Calculated properties

formula & symmetry & case & method & result \\
\hline
Te$_{2}$W & - & 2D sheet & r2SCAN meta-GGA & ionization potential 4.87 eV \\
CoNiRu & C2/m & -1.5% [010] uniaxial strain & DFT (PBEsol) & volume per atom 11.4 Å³/atom \\
IrLi$_{4}$O$_{6}$Ru & C2 & +1.6% (010) biaxial strain & DFT (PBE) & volume per atom 9.4 Å³/atom \\
Pb$_{2}$Se$_{3}$Sn & P-3m1 & at the lattice parameters of Pb$_{2}$SnS$_{3}$ & SevenNet-0 (machine-learned potential) & compression modulus 71 GPa \\
AgAlO$_{2}$ & P6$_{3}$/mmc & +1% (0001) biaxial strain & DFT (PBEsol) & static relative permittivity 10.5 \\
beta-CoGa & - & -3.6% [110] uniaxial strain & r2SCAN meta-GGA & computed band gap 0.00 eV \\
I$_{6}$Pb$_{2}$Sn & P-3m1 & +1.5% (0001) biaxial strain & rVV10 & volume per atom 42.8 Å³/atom \\
Ga$_{2}$SeTe$_{2}$ & C2/m & - & PBE+D3(BJ) & mean distance between the Ga site and its first-shell neighbors 2.679 angstrom \\
PbSi4Ge5 & R3m & - & DFT (PBE) & heat of formation 0.14 eV per atom \\
CGe$_{6}$Sn & P3m1 & - & DFT (PBE) & volume per atom 22.6 Å³/atom \\
Co$_{3}$FeNi & R3m & - & MEAM (force field) & volume per atom 11.2 Å³/atom \\
Al$_{6}$Ga$_{2}$NP$_{7}$ & Cm & +3% [001]/[010] shear strain & GFN1-xTB (tight binding) & ΔE vs. the undeformed cell 1.785 meV atom⁻¹; shear stress τ 0.931 GPa \\